Computed values

HoS(100)/InGaP2(100) [zincblende (110)] was studied in r²SCAN+rVV10, where its d_min (film–substrate) equals 2.76 Å and its interface dipole barrier equals -2.64 eV. Within r²SCAN+rVV10, Ta2C(0001)/GaGeTe(0001) is found to have a d_min (film–substrate) of 2.75 Å and an interface dipole barrier of 0.819 eV. Within r²SCAN+rVV10, LaS(100)/CdSnP2(100) is found to have a d_min (film–substrate) of 2.82 Å and an interface dipole barrier of -3.03 eV. Within r²SCAN+rVV10, TiSe2(0001)/BaPdS2(110) is found to have a d_min (film–substrate) of 3.24 Å and an interface dipole barrier of 1.95 eV. Within r²SCAN+rVV10, Ba2ZrS4(001)/trigonal SiO2(10-11), coincidence cell 2 is found to have a d_min (film–substrate) of 2.07 Å. Ag(111)/c-BN(111)A, coincidence cell 4 was studied in r²SCAN+rVV10, where its d_min (film–substrate) equals 2.14 Å. R3m GeTe(11-20) on Fd-3m C(110) was studied in r²SCAN+rVV10, where its d_min (film–substrate) equals 2.05 Å. Pm-3m YPd3(100) on Fm-3m NiO(100) was studied in r²SCAN+rVV10, where its d_min (film–substrate) equals 2.26 Å and its interface dipole barrier equals -0.129 eV.